When S on O's site in monoclinic HfO2 (P21/c) (on the O site with 3 Hf neighbours at a mean 2.08 Å, net spin 1 μB at charge +3 and 0 μB at charge +2) is calculated with HSE06 + one-dimensional multiphonon theory (remark: it has rearranged away from the named sites; one charge is never the lowest (negative U); the host also self-traps holes; the repulsion is overstated; such values missed their lab check badly, and real capture can be far faster), the direct multiphonon capture cross-section at 300 K (hole capture at charge +2) is 7.7e-23 cm², the direct multiphonon capture cross-section at 150 K (hole capture at charge +2) is 2.1e-24 cm², the direct multiphonon capture cross-section at 450 K (hole capture at charge +2) is 4.1e-22 cm², the direct multiphonon capture coefficient at 300 K (hole capture at charge +2) is 5.1e-16 cm³/s and the activation energy of the capture cross-section near 300 K (hole capture at charge +2) is 0.12 eV.